Computed values

At the r2SCAN molecular dynamics level, the recoil ejection of In from the surface of (110) face of InAs with no adsorbed species (In sitting 0.72 Å below the top atom, 3-fold coordinated to substrate As, one run after a 6.49 eV kick straight out along the normal, lateral cell area 1.57 nm², 0 K) shows an upward displacement of the In atom at 16.28 fs of 0.53 Å, an upward displacement of the In atom at 33.99 fs of 1.06 Å, an upward displacement of the In atom at 50.29 fs of 1.51 Å, an upward displacement of the In atom at 71.73 fs of 2.04 Å, an upward displacement of the In atom at 94.18 fs of 2.58 Å and an upward displacement of the In atom at 113.84 fs of 3.03 Å.